crystal; space group; system; functional; remark; Seebeck coefficient S at T = 600 K and doping concentration 1e+18 cm⁻³ [μV K⁻¹]; Seebeck coefficient S at T = 600 K and doping concentration 1e+19 cm⁻³ [μV K⁻¹]; Seebeck coefficient S at T = 600 K and doping concentration 1e+20 cm⁻³ [μV K⁻¹]; Seebeck coefficient S at T = 600 K and doping concentration 1e+21 cm⁻³ [μV K⁻¹]
Ag3TaS4; P-43m; hole-type charge carriers; r²SCAN + SOC; -; 683; 486; 295; 126
yttrium carbodiimide; R-3c; hole-type charge carriers; r²SCAN + SOC; -; 826; 628; 429; 230
Ag2CdGeTe3Se; Cm; hole-type charge carriers; r²SCAN + SOC; The undoped crystal's own electrons and holes change the coefficient by 10 μV/K or more up to 10¹⁸ per cm³ at 300 K, up to 10¹⁹ at 600 K and up to 10²⁰ at 900 K, and the second set's often at heavier doping and lower temperature too. Those values, of which some even have their sign reversed, hang on the gap, and on giving electrons and holes the same relaxation time. r2SCAN usually makes a gap too narrow. HSE06 gives these bands a gap of 0.50 eV; -63; 230; 197; 96
iridium(IV) sulfide; Pnma; hole-type charge carriers; HSE06 + SOC; -; 710; 512; 314; 124